product complex of the gas-phase protolysis Ta((CH3)3CN)(N(CH3)2)3 + CH3CH(CH3)OH → Ta(CH3CH(CH3)O)((CH3)3CN)(N(CH3)2)2 + HN(CH3)2, 2S+1 = 1
functional: r²SCAN-D4//ωB97X-D3(BJ)
remark: not checked against measurements
enthalpy at 298 K relative to the separated reactants: -116.8 kJ/mol

the reaction AlH2F* → AlHF* + H* on Al/Ru-terminated RuAl(110)
functional: r²SCAN+rVV10//rev-vdW-DF2
remark: this method puts whole depositions too far uphill; the slab's lower magnetic state isn't used
reaction energy (each species adsorbed separately): 0.03 eV

4H-SiC, pair made of Sc incorporated on the Si sublattice and O incorporated on the C sublattice (ScSi–OC), 4H polytype, charge 0, spin 1/2, on the hexagonal site of C and the quasi-cubic site of Si, about C1 symmetry, nucleus: C with 4 Si at 1.86 to 1.89 Å, 1.86 Å from the atom with the most spin, the lower in isotropic coupling's size of 2 such
functional: PBEsol on HSE06 geometries
isotropic ¹³C hyperfine coupling a: 13.8 MHz
axial ¹³C hyperfine coupling b (A∥ = a + 2b): 5.08 MHz
net spin on the atom (in its Voronoi cell): 0.058 electrons

amorphous ternary oxide containing indium and zinc in a mole ratio of 1 to 2, Zn atom (with a share of the trapped electrons; neighbours O at 2.01, 2.04 and 2.04 Å; nearest metal Zn at 2.45 Å; 1.74 Å from the defect) at an O vacancy holding one H (charge -1; as H on metal; the missing O was bonded to 4 Zn; nearest metals Zn at 1.7 Å, Zn at 1.7 Å, Zn at 1.9 Å, Zn at 2.3 Å and Zn at 3.2 Å)
functional: LAK ΔSCF on r²SCAN geometries
remark: not checked against measurements; a learned potential made the glass; it may ionize in a larger cell; metals trap two of the electrons, and in HSE06 such forms are almost never as stable as charge +1; without the cell's charged background, about 0.2 eV higher per unit of positive charge
core-level Zn 2p binding-energy shift (relative to its element's mean in the defect-free film): -0.10 eV

aqueous conversion of [Zr(C6H4NO2)(OH)3(H2O)] (distorted octahedral, singlet, ligand bound by 1 carboxyl O and 1 ring N) to [Zr(C6H4NO2)(OH)3] (trigonal bipyramidal, singlet, ligand bound by 1 carboxyl O and 1 ring N), balanced by liquid water; ligand, in any protonation state: picolinate
functional: ωB97M-V/SMD//B3LYP-D4 with no outer waters
remark: not checked against measurements
standard Gibbs energy change at 25 °C: 22.3 kJ/mol

atomic H on CH₂CHCH₂-precovered (3.0 nm⁻²) Al/Rh-terminated RhAl(110), surface cell area 1.01 nm²
functional: r²SCAN+rVV10//rev-vdW-DF2
remark: the same calculation in rev-vdW-DF2 missed its lab check on clean surfaces
formation energy (against H2(g)): -0.66 eV
change in adsorption energy from the clean surface (positive if weaker): -0.06 eV

AlSb (100) [F-43m, cubic], Al atom 0.23 Å beneath the outermost atom of a slab with a stepped cut, thickness 18.5 Å, in-plane cell 6.18 Å × 6.18 Å
functional: r2SCAN
remark: the clean faces are a reconstruction, which may need heat to form; may depend on the slab's thickness
Bader charge: 1.39 e
shortest Al-Sb distance: 2.513 Å

amorphous In-Zn oxide (In:Zn = 1:3), Zn atom (neighbours O at 1.93 and 1.93 Å; H at 1.66 Å; nearest metal Zn at 2.58 Å; 1.64 Å from the defect) at an O vacancy holding one H (charge 0; as H on metal; the missing O was bonded to 1 In and 3 Zn; nearest metals Zn at 1.6 Å, In at 2.1 Å, Zn at 2.1 Å, Zn at 2.1 Å and Zn at 3.1 Å)
functional: r2SCAN
remark: not checked against measurements; a learned potential made the glass; it may ionize in a larger cell; the isotropic part lacks core polarization; this form is never the stable one in HSE06
isotropic ⁶⁷Zn hyperfine coupling: 102 MHz
principal ⁶⁷Zn hyperfine value (smallest in size): 92.0 MHz
principal ⁶⁷Zn hyperfine value (middle in size): 96.0 MHz
principal ⁶⁷Zn hyperfine value (largest in size): 119 MHz

hexagonal La₂O₃, Ti incorporated on the La sublattice (TiLa), charge 0, spin 1/2, about Cs symmetry, nucleus: Ti with 4 O at 1.91 to 2.03 Å, part of the defect and with the most spin
functional: HSE06
remark: transition-metal guests' couplings missed their lab check; much of the isotropic part may be the PAW potential's error; the orbital term is left out, and may be large
principal ⁴⁷Ti hyperfine value (smallest in size): 26.3 MHz
principal ⁴⁷Ti hyperfine value (middle in size): 30.0 MHz
principal ⁴⁷Ti hyperfine value (largest in size): 80.1 MHz
core-polarization part of the isotropic ⁴⁷Ti hyperfine coupling: 59.7 MHz

α-cristobalite SiO₂(101) with a single-silanol density of 4.9 nm⁻², reaction In-O-H* + ZnEt2 → In-O-ZnEt* + C2H6 (next cycle's ligand exchange; following O-H* + InMe3 → O-InMe2* + CH4 and then O-InMe2* + H2O → O-InMe(OH)* + CH4 and then O-InMe(OH)* + H2O → O-In(OH)2* + CH4; the grafted In is bonded to one O and one OH of the surface), 1.63 nm² supercell
functional: HSE06-D3(BJ)//r²SCAN+rVV10
remark: r2SCAN+rVV10 missed its lab check on barriers; the starting surface has a lower form
activation barrier (from the adsorbed state): 0.77 eV
transition-state energy (relative to the separated reactants): 0.01 eV
overall barrier (largest rise from any state to a later one, desorption included): 0.77 eV

clean Ta(110) surface, etch step CH3F(g) → CH3 (on 3 Ta) + F (on 3 Ta) (CH3F breaking its C-F bond), 1.23 nm² surface cell
functional: r²SCAN+rVV10
Bader charge of the reacting C atom at the transition state: 0.16 e
Bader charge of the reacting F atom at the transition state: -0.73 e

bare Pd(111), N atom (in C6H18N3Si; bonded to 2 C and Si) of reacted SiH(NMe2)3 (split into C6H18N3Si (on Pd) and H (on Pd)), coverage 0.95 per nm²
functional: RPBE ΔSCF on r²SCAN+rVV10 geometries
remark: its lab check passed, but had no case like this; other products may be lower
core-level N 1s binding energy (from the Fermi level, calibrated to one measured line): 398.27 eV

amorphous ternary oxide containing indium and gallium in a mole ratio of 1 to 2, O atom (bonded to 3 Ga; to 1 In and 3 Ga without the defect; 2.57 Å from the defect) at interstitial H (charge -1; as H on metal; nearest metals In at 1.8 Å, In at 2.0 Å, Ga at 2.7 Å, Ga at 2.9 Å and Ga at 3.0 Å)
functional: r2SCAN
remark: such values missed their lab check; a learned potential made the glass; usually not the lowest form at this charge
quadrupole coupling C_Q of ¹⁷O: 3.84 MHz
field-gradient asymmetry η: 0.36

reaction Si3H8* → SiH3SiH2* + SiH3* on Si-terminated CoSi2(111) precovered with 2.7 Me-amd per nm², 1.49 nm² cell, Me-amd: N,N'-dimethylacetamidinate
functional: rev-vdW-DF2
remark: this method missed its lab check on clean surfaces' barriers; the layer has a lower arrangement that the search missed; the barrier may be too high, as the path starts above the reactants' lowest state; the layer rearranges into a higher form than its reference, and a lower one may exist
activation barrier from the adsorbed reactant: 1.24 eV
energy of the transition state relative to the gas-phase reactant: 0.74 eV

the reaction Hf(N(CH3)2)4(g) + 9/2 (CH3)3CNH2(g) → HfN(s) + CH3C(CH2)CH3(g) + 4 CH3NCH2(g) + 7/2 HCN(g) + 21/2 CH4(g)
functional: RPBE//rev-vdW-DF2
remark: this method missed its lab check, putting depositions too far uphill
electronic reaction energy: 3.54 eV
reaction free energy with each gas at 1 bar (200 °C): -7.33 eV
reaction free energy with each gas at 1 bar (300 °C): -9.29 eV
reaction free energy with each gas at 1 bar (400 °C): -11.22 eV

amorphous In-Zn oxide (In:Zn = 5:1), In atom (bonded to 6 O; 3.11 Å from the defect) at interstitial H (charge -1; as H on metal; nearest metals In at 1.7 Å, In at 2.5 Å, In at 3.1 Å, In at 3.3 Å and In at 3.4 Å)
functional: HSE06 on r²SCAN geometries
remark: such values missed their lab check, which had only other elements; a learned potential made the glass; usually not the lowest form at this charge; includes a lasting rearrangement of the glass
quadrupole coupling C_Q of ¹¹⁵In: -351 MHz